Calculated properties

According to PBEsol on HSE06 geometries, a complex of a Ti atom occupying a Si lattice site and a C vacancy (Ti(Si)–V(C)) in 4H-silicon carbide (4H polytype, charge +1, spin 1/2, on the hexagonal site of C and the quasi-cubic site of Si, about Cs symmetry, nucleus: Ti with 3 C at 2.00 to 2.13 Å, part of the defect and with the most spin) (remark: transition-metal guests' couplings missed their lab check; the orbital term is left out, and may be large) has an anisotropic HFCC b(⁴⁷Ti) in A∥ = A_iso + 2b of 5.76 MHz.

At the PBEsol on HSE06 geometries level, a Ti atom occupying a Hf lattice site (Ti(Hf)) in ordered Hf₀.₅Zr₀.₅O₂ (space group No. 7) (polar orthorhombic phase, Hf and Zr in alternate (001) planes, charge +2, spin 1, about C1 symmetry, nucleus: Ti with 7 O at 1.90 to 2.21 Å, part of the defect, 2.21 Å from the atom with the most spin) (remark: transition-metal guests' couplings missed their lab check; a lower, rearranged state exists; the orbital term is left out, and may be large) shows an anisotropic HFCC b(⁴⁷Ti) in A∥ = A_iso + 2b of 0.02 MHz.

At the r2SCAN on HSE06 geometries level, a F atom occupying an O lattice site (F(O)) in rutile (titania) (charge 0, spin 1/2, about Cs symmetry, nucleus: Ti with 6 O at 1.92 to 2.00 Å, 3.5 Å from the atom with the most spin) (remark: hardly checked against measurements for such a metal; the orbital term is left out, and may be large; in a test radical the isotropic part was over 25% off the all-electron value) shows an anisotropic HFCC b(⁴⁷Ti) in A∥ = A_iso + 2b of -0.56 MHz.

At the r2SCAN on HSE06 geometries level, a complex of a Ti atom occupying a Si lattice site and a N vacancy (Ti(Si)–V(N)) in β-silicon nitride (space group No. 176) (charge 0, spin 1/2, on the N site with 3 Si at a mean 1.73 Å, about Cs symmetry, nucleus: Ti with 4 N at 1.91 to 2.75 Å, part of the defect and with the most spin) (remark: transition-metal guests' couplings missed their lab check; the orbital term is left out, and may be large; in a test radical the isotropic part was over 25% off the all-electron value) shows an anisotropic HFCC b(⁴⁷Ti) in A∥ = A_iso + 2b of -7.77 MHz.